## Zn6SSe5 [Pmm2], neutral O(i), 24-atom cell, chemical potentials of the pure elements
LDA results
remark: doubtful: it includes the strain energy of another functional's geometry
formation energy: -0.51 eV

## Pb7S5SeTe [Imm2], neutral Se(i), 28-atom cell, chemical potentials of the pure elements
r²SCAN results
remark: doubtful: the cell may not be fully relaxed
formation energy: 1.24 eV

## Cd6SSe2Te3 [P-4m2], neutral V(Se), 24-atom cell, chemical potentials of the pure elements
HSE06 results
remark: doubtful: it includes the strain energy of another functional's geometry
formation energy: 2.70 eV

## Ti2TaAg3Al6 [I4mm], neutral Ta-on-Ag antisite (next to 6 Ag, 2 Al and 4 Ti), 48-atom cell, from the pure elements
r²SCAN results
formation energy: 0.86 eV

## BiTaO4 [Pnc2], neutral Ta vacancy, 24-atom cell, from the pure elements
HSE06 results
remark: doubtful: it includes the strain energy of another functional's geometry
formation energy: 15.46 eV

## Al3CrLa3Ge2 [P31m], neutral V(Ge), 27-atom cell, chemical potentials of the pure elements
r²SCAN results
remark: doubtful
formation energy: 2.28 eV

## Al2CaSi2 [P6_3/mmc], neutral V(Si), 30-atom cell, chemical potentials of the pure elements
r2SCAN+rVV10 results
formation energy: 1.86 eV

## AgCuF6 [P312], neutral O interstitial, 24-atom cell, from the pure elements
N12 results
remark: doubtful: it includes the strain energy of another functional's geometry
formation energy: 2.34 eV

## PtNaRbAs2 [C2/c], neutral V(Na), 30-atom cell, chemical potentials of the pure elements
PBEsol results
formation energy: 1.16 eV

## Hg7Se3Te4 [Cm], neutral V(Hg) (site 4 of 7), 42-atom cell, chemical potentials of the pure elements
r²SCAN results
formation energy: 1.54 eV

## AlIn3N4 [Amm2], neutral V(In) (site 2 of 2), 32-atom cell, chemical potentials of the pure elements
PBEsol results
formation energy: 6.19 eV

## InCu4Gd [F-43m], neutral V(Gd), 24-atom cell, chemical potentials of the pure elements
MACE-MPA-0 (machine-learned potential) results
formation energy: 2.18 eV

## VTi6Sb2 [P-62m], neutral Vac(Ti) (13-fold site), 27-atom cell, chemical potentials of the pure elements
r²SCAN results
formation energy: 2.23 eV

## Ga2In4PdLa [P4/mmm], neutral H(i), 32-atom cell, chemical potentials of the pure elements
r2SCAN+D3(BJ) results
remark: doubtful: a label or description may not fit the structure that was computed
formation energy: 0.65 eV

## Al5Ru8Ti3 [I4mm], neutral V(Ru) (site 4 of 4), 32-atom cell, chemical potentials of the pure elements
optPBE-vdW results
remark: doubtful: it includes the strain energy of another functional's geometry
formation energy: 1.74 eV

## Pt4Ti4GeSi3 [R3m], neutral V(Ti) (site 1 of 4), 36-atom cell, chemical potentials of the pure elements
r2SCAN+rVV10 results
remark: doubtful: it includes the strain energy of another functional's geometry
formation energy: 4.75 eV

## WBaN3 [P1], neutral V(N) (site 4 of 6), 30-atom cell, chemical potentials of the pure elements
PBEsol results
formation energy: 2.43 eV

## Tl2Au4S3 [Pmmn], neutral H interstitial, 36-atom cell, from the pure elements
HSE06 results
remark: doubtful: it includes the strain energy of another functional's geometry
formation energy: 1.55 eV

## SnB2TiO6 [R-3], neutral V(B), 40-atom cell, chemical potentials of the pure elements
BLYP results
remark: doubtful: it includes the strain energy of another functional's geometry
formation energy: 6.62 eV

## TiTaMo2 [P4mm], neutral Ti-on-Mo antisite (8-fold site), 32-atom cell, from the pure elements
PBEsol results
formation energy: 0.16 eV

## Zn2NiO4 [Imma], neutral V(Zn) (6-fold site), 28-atom cell, chemical potentials of the pure elements
HSE06 results
remark: doubtful: it includes the strain energy of another functional's geometry
formation energy: 6.97 eV

## Hf4InGa [P4/mcc], neutral In interstitial, 24-atom cell, from the pure elements
PET-OMAD-S (machine-learned potential) results
formation energy: 3.68 eV

## Zr3Hf2C2N3 [Cm], neutral V(N) (site 3 of 3), 30-atom cell, chemical potentials of the pure elements
PET-OMat-S (machine-learned potential) results
formation energy: 3.18 eV

## CoRuTaMg [F-43m], neutral V(Ta), 32-atom cell, chemical potentials of the pure elements
PBEsol results
formation energy: 4.72 eV